Simulation summary

Task: estimate the PET-OMAD-S (machine-learned potential) result for a neutral Au-on-Ca antisite in CaMg2Au2 (P4/mmm) (30-atom cell, from the pure elements) (remark: doubtful: the cell's symmetry or starting geometry may have kept it from a lower structure).
Answer: formation energy 2.57 eV

Q: What does r²SCAN give for TlCdAsBr6 (P312, no. 149)?
A: The hole mass (harmonic mean over directions) is 1.413 m_e.

Q: What does r²SCAN give for the (100) facet of SrAuP (Immm, no. 71) (8.6 Å film)?
A: The surface energy is 0.91 J/m².

Q: What does r2SCAN+SOC give for Pb substituting for Ag in BeAg2SnTe4 (I-42m) (1 in 8) (remark: doubtful: it includes the strain energy of another functional's geometry)?
A: The substitution energy is 0.60 eV.

Task: estimate the mTASK result for the (001) surface of Fe3Pt2Pd (P2/m) (19.6 Å film).
Answer: work function 4.29 eV

Q: What does r2SCAN+D3(BJ) give for Mo3VS6Se2 (P3m1, no. 156)?
A: The density of states within about 0.4 eV of the Fermi level is 0.143 states/eV per atom, the spin polarisation near the Fermi level is -24.77 % and the largest spin moment on one atom is 1.072 μB.

Task: estimate the HSEsol result for La5PSb4 (I4/mmm, no. 139).
Answer: computed band gap 0.00 eV

Q: What does PBEsol give for a neutral Sn-on-Ge antisite (site 2 of 6) in Sn2Ge3 (Cm, no. 8) (30-atom cell, Sn-rich)?
A: The formation energy is 0.23 eV.